Computed values

DFT-HSE06 gives an O vacancy near the interface of orthorhombic Hf0.5Zr0.5O2(100) on amorphous Al2O3 (2.1 Å into the orthorhombic Hf0.5Zr0.5O2 from interface 2, at a site bonded to 1 Hf + 2 Zr) (remark: one site in one model) a net spin moment (charge state +1) of 1 μB, a shortest distance across the vacancy, Zr-Zr (charge state +1) of 3.58 Å and a largest Hirshfeld spin of one atom, on Zr (charge state +1) of 0.43 μB.
r2SCAN on HSE06 geometries predicts that the platinum-sulfur pair (Pt_Si–S_Si) in diamond cubic Si in Fd-3m, no. 227 (charge 0, spin 1, about C3v symmetry, nucleus: Si with 4 Si at 2.36 Å, 5.94 Å from the atom with the most spin, mean of 6 alike) (remark: the ground state is unsure; sensitive to the k-mesh; rough, as it's sensitive to the k-mesh; the isotropic part lacks core polarization) has an isotropic ²⁹Si hyperfine coupling a of -21.4 MHz and an axial ²⁹Si hyperfine coupling b (A∥ = a + 2b) of -2.22 MHz.
DFT-r2SCAN predicts that a Ga atom (bonded to 5 O; 3.81 Å from the defect) at an O vacancy holding one H (charge -1; as H on metal; the missing O was bonded to 1 In, 1 Ga and 1 Zn; nearest metals Zn at 1.5 Å, Ga at 1.8 Å, In at 2.0 Å, Ga at 2.7 Å and Zn at 3.5 Å) in amorphous In-Ga-Zn-O (In:Ga:Zn = 2:1:1) (remark: not checked against measurements; a learned potential made the glass; the structure isn't a minimum in HSE06; it may ionize in a larger cell; metals trap two of the electrons, and in HSE06 such forms are almost never as stable as charge +1; without the cell's charged background, about 0.2 eV higher per unit of positive charge; with the core hole its sign may differ) has an initial-state Ga 1s binding-energy shift (relative to its element's mean in the defect-free film) of -0.28 eV and an initial-state Ga 1s binding-energy shift (relative to the same atom without the defect) of -0.28 eV.
r2SCAN+rVV10 on r2SCAN geometries predicts that an interstitial Co atom in Si-rich hydrogenated amorphous silicon nitride (a-SiN:H) containing 13 at.% H (mean over cells' lowest sites) (remark: not checked against measurements; the glass is a bond-switching model) has a transition level above valence band (+1/-1) of 1.00 eV.
r2SCAN on HSE06 geometries gives the gallium-zirconium pair (Ga_Al–Zr_Al) in α-Al2O3 (charge 0, spin 1/2, about C1 symmetry, nucleus: Al with 6 O at 1.80 to 2.00 Å, 3.25 Å from the atom with the most spin) (remark: this charge is never the stable one; the isotropic part lacks core polarization) an isotropic ²⁷Al hyperfine coupling a of 14.7 MHz and an axial ²⁷Al hyperfine coupling b (A∥ = a + 2b) of 0.80 MHz.
rev-vdW-DF2//r2SCAN+rVV10 gives the removal of one surface atom as LaBr3(g) on clean hexagonal La2O3(0001) surface after substitution of 1.7 O nm⁻² by 2 Br each (1.20 nm² cell) (remark: not checked against measurements; an upper bound) a removal energy (at the easiest site found, with any ligands taken from the surface) of 6.09 eV.
HSE06 on r2SCAN geometries predicts that an O atom (bonded to 3 In at 2.06 to 2.13 Å) in amorphous InZnO_x (In/Zn = 2/1) (defect-free, quenched sample 8) (remark: such values missed their lab check; a learned potential made the glass) has a quadrupole coupling C_Q of ¹⁷O of 4.10 MHz.
HSE06 on r2SCAN geometries gives a Zn atom (bonded to 4 O; 3.77 Å from the defect) at interstitial H (charge -1; as a hydroxyl; nearest metals Zn at 2.4 Å, In at 2.7 Å, In at 2.8 Å, In at 2.8 Å and Ga at 3.4 Å) in amorphous In-Ga-Zn-O (In:Ga:Zn = 4:2:3) (remark: such values missed their lab check; a learned potential made the glass; it may ionize in a larger cell; metals trap two of the electrons, and in HSE06 such forms are almost never as stable as charge +1; includes a lasting rearrangement of the glass; the sign means little, as η is near 1) a quadrupole coupling C_Q of ⁶⁷Zn of -14.5 MHz.
LAK on r2SCAN geometries gives an O atom (neighbours Zn at 1.89 Å (which has 4 O), Zn at 1.96 Å (4 O), In at 2.14 Å (5 O); 2.31 Å from the defect) at an O vacancy (charge +2; the missing O was bonded to 2 In and 2 Zn; nearest metals Zn at 2.3 Å, In at 2.3 Å, In at 2.3 Å, Zn at 2.8 Å and Zn at 3.2 Å) in amorphous In-Ga-Zn oxide (In:Ga:Zn = 1:1:2) (remark: such values missed their lab check; a learned potential made the glass) a quadrupole coupling C_Q of ¹⁷O of 3.18 MHz and a field-gradient asymmetry η of 0.27.
r2SCAN+rVV10 predicts that La-doped monoclinic HfO2 (P21/c) with 12.5% of the cation sites substituted and charge-compensating vacancies on 3.12% of the O sites, the dopants filling adjacent cation planes one after another, normal to the a axis of the polar phase (stress-free, Hf28La4O62 cell) (remark: not checked against measurements) has an energy relative to the polar Pca21 phase of -22.0 meV per formula unit.
PBEsol ΔSCF on r2SCAN+rVV10 geometries gives an N atom (in C6H4N3; bonded to C and N, and to Hf of the surface) of reacted benzotriazole (split into C6H4N3 (on Hf) and H (on O)) on bare (-111) surface of monoclinic HfO2 (coverage 0.76 per nm²) (remark: its lab check passed, but had no case like this; other products may be lower) a core-level N 1s binding energy (from the vacuum level of the adsorbate-free surface, calibrated to one measured line) of 404.53 eV.
DFT-r2SCAN predicts that cleavage through a sheet of Au on Mo sites in the (100) plane of Mo in Im-3m (2.52 Au per nm² or 1 per 4 primitive cells of the plane, neutral cell, cut between atomic planes 1.58 Å apart) (remark: r2SCAN probably overstates the clean faces' magnetism) has a rigid separation energy (at a rigid opening of 0.25 Å) of 0.347 J/m², a rigid separation energy (at a rigid opening of 0.45 Å) of 0.954 J/m², a rigid separation energy (at a rigid opening of 0.65 Å) of 1.675 J/m², a rigid separation energy (at a rigid opening of 0.9 Å) of 2.571 J/m², a rigid separation energy (at a rigid opening of 1.4 Å) of 4.055 J/m² and a rigid separation energy (at a rigid opening of 2.2 Å) of 5.401 J/m².